DFT results

Crystal & Symmetry & Theory & Result \\
\hline
Rb2KVF6 & C2/m & r2SCAN+U & Bader volume averaged over Rb sites 26.3 Å^3; Bader volume averaged over K sites 17.8 Å^3; Bader volume averaged over V sites 7.7 Å^3; Bader volume averaged over F sites 16.0 Å^3 \\
Sr2PdPt3In4 & P-4m2 & r2SCAN meta-GGA & energy width ΔE of the hyperbolic window 0.00 eV; mean interband ε″ (800–2500 nm) 40 \\